Calculated properties

According to r²SCAN on HSE06 geometries, a defect pair of S replacing C and a C-on-Si antisite defect in 4H-SiC (4H crystal, complex on hexagonal (h) carbon and cubic (k) silicon sites, Q = +1, electron spin 1/2, roughly Cs geometry) has a total spin population on the C atoms of 0.70 electrons, a total spin population on the S atoms of 0.04 electrons and a total spin population on the Si atoms of 0.25 electrons. According to PBEsol on HSE06 geometries, a defect pair of Zr replacing Hf and C replacing O in ferroelectric orthorhombic HfO2 (charge state +1, total spin 1/2, O site with CN = 4 (avg. O–Hf 2.18 Å), point group ≈ C1) (remark: the electron may be partly the host's own) has a total spin population on the C atoms of 0.58 electrons, a total spin population on the Hf atoms of 0.12 electrons, a total spin population on the O atoms of 0.29 electrons and a total spin population on the Zr atoms of 0.00 electrons.